First-principles data

reaction RuO(cymene)* → Ru(cymene)* + O* on Ru(10-15) precovered with 8.9 O per nm², 1.69 nm² cell, cymene: p-cymene; optB88-vdW//rev-vdW-DF2 (remark: the same calculation in rev-vdW-DF2 missed its lab check on clean surfaces' barriers; the layer has a lower arrangement that the search missed; the search may have missed a lower arrangement of the layer; the clean surface was searched harder than the layer; it binds differently on the clean surface; the clean surface's cell may differ in width); energy of the transition state less that on the clean surface, both relative to the gas 1.01 eV